Computed values

Q: What does RPBE give for interstitial C at the Σ5 (210)[001] symmetric tilt grain boundary in fcc Cu (one C atom per 0.14 nm² of boundary, pulled along its normal at 0 K with the lateral lattice held, 30-site bicrystal 3.6 Å across at its narrowest with boundaries 12 Å apart) (remark: not checked against measurements; usually a few % past an instability)?
A: The ideal tensile strength (the highest normal stress) is 13.3 GPa.